r2SCAN ΔSCF predicts that a Zn atom (neighbours O at 1.97, 1.99, 2.01, 2.09 and 2.30 Å; nearest metal Ga at 2.95 Å; 2.18 Å from the defect) at interstitial H (charge +1; as a hydroxyl; nearest metals Zn at 2.2 Å, Zn at 2.4 Å, Zn at 2.7 Å, In at 2.7 Å and In at 2.9 Å) in amorphous InGaZnO4 (remark: not checked against measurements; a learned potential made the glass; without the cell's charged background, about 0.2 eV higher per unit of positive charge) has a core-level Zn 2p binding-energy shift (relative to its element's mean in the defect-free film) of 0.10 eV.